Calculated properties

We ran r²SCAN+rVV10 on an M-phase (P21/c) Hf0.5Zr0.5O2 (110) film with 8 layers of metal ions and vacuum on both sides (alternating Hf/Zr layers, coverage of 2 H2O per 38 Å² surface cell on each side) (remark: the same calculation in HSE06 missed its lab check; sensitive to the arrangement of H; the k-mesh can miss a band edge) and found that its ionization energy from the bulk VBM averaged over both surfaces is 5.80 eV.
When a Pca2_1 ZrO2 (100) slab in vacuum (6 cation layers) (polar axis along c, each face with 1 extra O in peroxide form per 26 Å² surface cell) is calculated with HSE06 on r²SCAN+rVV10 geometries (remark: not checked against measurements; it may have no barrier to the lower form; only metastable; the k-mesh can miss a band edge), the mean ionization potential (IP) of the top and bottom surfaces is 8.18 eV, the depth of the conduction band minimum below the vacuum level, averaged over both faces is 2.88 eV and the computed electronic band gap (counting any surface states) is 5.30 eV.
We ran HSE06 on r²SCAN+rVV10 geometries on a free-standing (100) slab of tetragonal (P42/nmc) HfO2 with 8 cation layers (-3% biaxially strained bare slab, indexed to a 3.6 × 3.6 × 5.2 Å cell) (remark: not checked against measurements; the film left that phase as it relaxed, and what it became depends on the search; the k-mesh can miss a band edge) and found that its mean ionization potential (IP) of the top and bottom surfaces is 6.79 eV, its depth of the conduction band minimum below the vacuum level, averaged over both faces is 1.96 eV and its computed electronic band gap (counting any surface states) is 4.83 eV.